Calculated properties

(0001) In$_3$Te$_2$ surface in P$\bar{3}$m1, #164 by r2SCAN+rVV10 -> surface energy 0.17 J/m²
elemental silicon (Si) in P2/m, #10 by r²SCAN -> bulk modulus 72 GPa [lab value: Si (Fd-3m): bulk modulus = 97.9 GPa (298 K, adiabatic, Voigt-Reuss-Hill average)]
CsSbSe$_3$ in P2$_1$, #4 by r2SCAN+rVV10 -> energy of formation -0.66 eV per atom
Ca4Bi2O in I4/mmm, (001) surface by r2SCAN+rVV10 -> ionization potential 3.75 eV